First-principles data

Mg solute in cubic RuTi (space group Pm3̄m, No. 221) (rich limits set by the pure elements or spontaneous vacancies, ignoring other compounds) was studied in r2SCAN meta-GGA (remark: this method missed its lab check; this route is in doubt), where its activation energy for Ru-vacancy-mediated diffusion at equilibrium under Ru-rich conditions, referenced to the most stable site equals 10.12 eV and its activation energy for Ru-vacancy-mediated diffusion at equilibrium under Ti-rich conditions, referenced to the most stable site equals 5.43 eV.
Be solute in cubic ruthenium aluminide (space group Pm3̄m, No. 221) (rich limits set by the pure elements or spontaneous vacancies, ignoring other compounds) was studied in PBEsol on r2SCAN geometries (remark: the same calculation in r2SCAN missed its lab check; this route is in doubt), where its activation energy for Ru-vacancy-mediated diffusion at equilibrium under Ru-rich conditions, referenced to the most stable site equals 4.69 eV, its activation energy for Al-vacancy-mediated diffusion at equilibrium under Ru-rich conditions, referenced to the most stable site equals 5.60 eV, its activation energy for Ru-vacancy-mediated diffusion at equilibrium under Al-rich conditions, referenced to the most stable site equals 2.69 eV and its activation energy for Al-vacancy-mediated diffusion at equilibrium under Al-rich conditions, referenced to the most stable site equals 8.61 eV.
Ge solute in tetragonal Ru₂Al₃ (space group I4/mmm, No. 139) (rich limits set by the pure elements or spontaneous vacancies, ignoring other compounds) was studied in optB86b-vdW on r2SCAN geometries (remark: the same calculation in r2SCAN missed its lab check; this route is in doubt), where its activation energy for Ru-vacancy-mediated diffusion at equilibrium under Ru-rich conditions, referenced to the most stable site equals 7.84 eV, its activation energy for Al-vacancy-mediated diffusion at equilibrium under Ru-rich conditions, referenced to the most stable site equals 2.61 eV, its activation energy for Ru-vacancy-mediated diffusion at equilibrium under Al-rich conditions, referenced to the most stable site equals 3.38 eV and its activation energy for Al-vacancy-mediated diffusion at equilibrium under Al-rich conditions, referenced to the most stable site equals 3.72 eV.
Co solute in cubic ruthenium monosilicide (space group Pm3̄m, No. 221) (rich limits set by the pure elements or spontaneous vacancies, ignoring other compounds) was studied in r2SCAN meta-GGA (remark: this method missed its lab check; a structure wasn't relaxed in its final electronic state; this route is in doubt), where its activation energy for Ru-vacancy-mediated diffusion at equilibrium under Ru-rich conditions, referenced to the most stable site equals 4.65 eV and its activation energy for Ru-vacancy-mediated diffusion at equilibrium under Si-rich conditions, referenced to the most stable site equals 4.38 eV.